compound & space group & method & result \\
\hline
EuTe & Pm-3m & r²SCAN+rVV10 & Eu spin moment magnitude (with SOC) 6.92 Bohr magnetons; total spin magnetic moment with spin-orbit coupling 6.98 μB per formula unit \\
Ta2Fe3Co & R-3m & r²SCAN & Fe spin moment magnitude (with SOC) 2.30 Bohr magnetons; Co spin moment magnitude (with SOC) 1.35 Bohr magnetons \\
NaIn$_2$PuI$_6$ & R3, #146 & r²SCAN+rVV10 & Pu spin moment magnitude (with SOC) 4.75 Bohr magnetons; total spin magnetic moment with spin-orbit coupling 4.87 μB per formula unit \\
EuI$_3$O$_9$ & P2$_1$/c, #14 & r²SCAN & Eu spin moment magnitude (with SOC) 5.95 Bohr magnetons; total spin magnetic moment with spin-orbit coupling 5.98 μB per formula unit \\
TlFe(PO$_4$)$_2$ & I$\bar{4}$m2, #119 & r²SCAN+U & Fe spin moment magnitude (with SOC) 4.16 Bohr magnetons \\
Ti8MnSn2 & Immm & r²SCAN & Mn spin moment magnitude (with SOC) 0.87 Bohr magnetons \\
BaScAu & P4/nmm & r²SCAN & Sc spin moment magnitude (with SOC) 0.19 Bohr magnetons \\
LiGdRhSb & F-43m & r²SCAN & Gd spin moment magnitude (with SOC) 7.05 Bohr magnetons \\
RbLiHgF$_6$ & P312, #149 & r²SCAN & Hg spin moment magnitude (with SOC) 0.57 Bohr magnetons; F spin moment magnitude (with SOC) 0.23 Bohr magnetons; total spin magnetic moment with spin-orbit coupling 1.97 μB per formula unit \\
BaIrO5 & P-1 & r²SCAN & Ir spin moment magnitude (with SOC) 0.18 Bohr magnetons \\
Co$_2$PaOsO$_8$ & Cmmm, #65 & r²SCAN+U & Co spin moment magnitude (with SOC) 2.52 Bohr magnetons; Os spin moment magnitude (with SOC) 0.32 Bohr magnetons \\
PuPd$_2$GeSi & I4mm, #107 & r²SCAN & Pu spin moment magnitude (with SOC) 4.74 Bohr magnetons \\
RbCdPuS3 & P21/m & r²SCAN+rVV10 & Pu spin moment magnitude (with SOC) 4.52 Bohr magnetons; total spin magnetic moment with spin-orbit coupling 4.85 μB per formula unit \\
Cs$_2$NpV$_3$F$_{12}$ & R$\bar{3}$m, #166 & r²SCAN+U & Np spin moment magnitude (with SOC) 3.35 Bohr magnetons; V spin moment magnitude (with SOC) 2.03 Bohr magnetons; total spin magnetic moment with spin-orbit coupling 11.88 μB per formula unit \\
Yb$_2$Ni$_3$B$_6$ & Cmmm, #65 & r²SCAN & Yb spin moment magnitude (with SOC) 0.25 Bohr magnetons \\
HgCo(CO$_3$)$_2$ & R$\bar{3}$, #148 & r²SCAN+U & Co spin moment magnitude (with SOC) 2.64 Bohr magnetons \\
Yb$_3$Pd$_4$ & R$\bar{3}$, #148 & r²SCAN & Yb spin moment magnitude (with SOC) 0.27 Bohr magnetons; total spin magnetic moment with spin-orbit coupling 0.79 μB per formula unit \\
Ca$_2$CoPt$_3$Si$_4$ & P$\bar{4}$m2, #115 & r²SCAN & Co spin moment magnitude (with SOC) 1.15 Bohr magnetons \\
Li8NpTe6 & R-3 & r²SCAN+rVV10 & Np spin moment magnitude (with SOC) 3.10 Bohr magnetons \\
KMnUS$_3$ & Cmcm, #63 & r²SCAN & Mn spin moment magnitude (with SOC) 3.84 Bohr magnetons; U spin moment magnitude (with SOC) 2.12 Bohr magnetons; total spin magnetic moment with spin-orbit coupling 2.10 μB per formula unit \\
Ca2UH8 (calcium uranium hydride) & Immm, orthorhombic & r²SCAN & U spin moment magnitude (with SOC) 1.51 Bohr magnetons \\
Np$_2$H$_2$SeS & P$\bar{3}$m1, #164 & r²SCAN & Np spin moment magnitude (with SOC) 3.14 Bohr magnetons \\
MnPd$_9$Te$_2$ & P4/mmm, #123 & r²SCAN & Mn spin moment magnitude (with SOC) 4.24 Bohr magnetons; total spin magnetic moment with spin-orbit coupling 4.69 μB per formula unit \\
MgHfFe$_4$ & F$\bar{4}$3m, #216 & r²SCAN & Mg spin moment magnitude (with SOC) 0.16 Bohr magnetons; Hf spin moment magnitude (with SOC) 0.62 Bohr magnetons; Fe spin moment magnitude (with SOC) 2.52 Bohr magnetons; total spin magnetic moment with spin-orbit coupling 8.31 μB per formula unit \\
RbCuUTe3 & Cmcm & r²SCAN+rVV10 & U spin moment magnitude (with SOC) 2.03 Bohr magnetons \\
GdO(IO$_3$) & Pca2$_1$, #29 & r²SCAN+rVV10 & Gd spin moment magnitude (with SOC) 6.81 Bohr magnetons \\
Pu$_2$Br$_3$F$_2$ & C2/m, #12 & r²SCAN+rVV10 & Pu spin moment magnitude (with SOC) 4.62 Bohr magnetons; total spin magnetic moment with spin-orbit coupling 10.72 μB per formula unit \\
Cr4TiTe8 & P-3m1 & r²SCAN+rVV10 & Ti spin moment magnitude (with SOC) 0.18 Bohr magnetons; total spin magnetic moment with spin-orbit coupling 11.71 μB per formula unit \\
Ca2Ce3PuN6 (calcium cerium plutonium nitride) & C2/m, monoclinic & r²SCAN & Ce spin moment magnitude (with SOC) 0.42 Bohr magnetons; Pu spin moment magnitude (with SOC) 3.89 Bohr magnetons; total spin magnetic moment with spin-orbit coupling 5.82 μB per formula unit \\
Rb2BaOsO4 & I-4 & r²SCAN & Os spin moment magnitude (with SOC) 0.76 Bohr magnetons; total spin magnetic moment with spin-orbit coupling 1.91 μB per formula unit \\
Mn$_3$Rh$_2$Pt & P$\bar{3}$m1, #164 & r²SCAN & Mn spin moment magnitude (with SOC) 3.95 Bohr magnetons; Pt spin moment magnitude (with SOC) 0.46 Bohr magnetons \\
Na$_4$Y$_3$PuSe$_8$ & R$\bar{3}$m, #166 & r²SCAN+rVV10 & Pu spin moment magnitude (with SOC) 4.62 Bohr magnetons \\